DFT results

Crystal  Space group  Method  Result
Fe1 Ga1 Nd3 Se7  P63  r²SCAN  Ga–Se nearest-neighbor distance 2.38 angstrom; Fe–Se nearest-neighbor distance 2.63 angstrom; Nd–Se nearest-neighbor distance 2.96 angstrom
Bi1 C2 P1 Zr4  P-6m2  r²SCAN  absorptive part of the interband relative permittivity at 0.5 eV 44; absorptive part of the interband relative permittivity at 0.75 eV 45; absorptive part of the interband relative permittivity at 1 eV 45; absorptive part of the interband relative permittivity at 1.25 eV 43; absorptive part of the interband relative permittivity at 1.5 eV 28; absorptive part of the interband relative permittivity at 2 eV 17
As1 Ca2 Ni1 O6  P21/m  r²SCAN+U  volume per atom 10.6 Å³/atom
Ca6 N2 Te3  I4/mmm  r²SCAN+rVV10  in-plane electron effective mass m*ab 0.71 mₑ; me* along c 0.86 mₑ
Co2FeGe  P4/mmm  r²SCAN  Ge-site Vzz -5.20 ×10²¹ V/m²; germanium electric field gradient (EFG) asymmetry parameter 0.00; magnitude of e²qQ/h at the Ge site 24.6 MHz; highest-frequency Ge NQR line 4.10 MHz
Rh1 Ru1 Sn4  I4/mcm  r²SCAN  calculated band gap including spin-orbit coupling 0.00 eV
Ca1 Ga1 Li1 P2  C2/m  r²SCAN  magnitude of e²qQ/h at the Ca site 3.01 MHz; highest-frequency Ca NQR line 0.642 MHz; Ga-site Vzz 1.05 ×10²¹ V/m²; gallium electric field gradient (EFG) asymmetry parameter 0.99; magnitude of e²qQ/h at the Ga site 4.34 MHz; highest-frequency Ga NQR line 2.50 MHz
La4 Te3  I-43d  r²SCAN+rVV10  absorptive part of the interband relative permittivity at 3 eV 3.8; absorptive part of the interband relative permittivity at 5 eV 9.6